First-principles data

compound, symmetry, theory, real part of the dielectric function at 633 nm, "optical dielectric constant (imaginary part, 633 nm)"
Ca3In, P63/mmc, r2SCAN meta-GGA, -10, 9.6